First-principles data

crystal	symmetry	system	functional	remark	result
polar o-phase (Pca21) HfO2 (011) film with 8 layers of metal ions and vacuum on both sides	-	top and bottom surfaces each with 3 adsorbed NH3 per 37 Å² cell, polar direction c	LDA on r2SCAN+rVV10 geometries	not checked against measurements	polymorph energy of the bulk from which the slab was cut, measured from the monoclinic (P21/c) bulk 48.6 meV per cation
the aqueous cleavage of the Al-N bond of Al(OH)2(H2O)-NHAl(OH)2(H2O) (a cluster model of AlN) by HF2⁻	-	3 further explicit waters, etchant at 1 mol/L, a path on which the metal first binds the new group	B3LYP-D4/C-PCM	this method missed its lab check; the metal has fewer neighbors than in many solids, so may react far more easily than its film; the metal may hold too few waters; ωB97M-V's barriers on metals are below measured ones; forms with a further bridge, which can be much lower, were left out	free-energy increase ΔG at 25 °C between the two states identified by ωB97M-V as setting the barrier 41.9 kJ mol⁻¹
beta-Ga2O3	C2/m	N on O's site, charge 0, spin 1/2, on the O site with 3 Ga at a mean 1.87 Å, about Cs symmetry	DD-PBE0 on HSE06 geometries	-	combined contribution of all gallium atoms to the net spin magnetisation -0.01 electrons; combined contribution of all nitrogen atoms to the net spin magnetisation 0.89 electrons; combined contribution of all oxygen atoms to the net spin magnetisation 0.12 electrons
substitutional Cl at the O site in an amorphous HfO2 stack between TaN(001) electrodes with 4.8 extra O/nm²	-	2.0 angstrom from the electrode's outer atomic plane at interface no. 1, bonding partners 2 Hf and 1 Ta, 8.0×10¹³ per square centimetre	DFT-HSE06	one site in one model; includes a wider rearrangement of the stack; only its sign was checked against measurements	change in the barrier to electrons at the gate electrode (positive when the effective work function goes up) -0.20 eV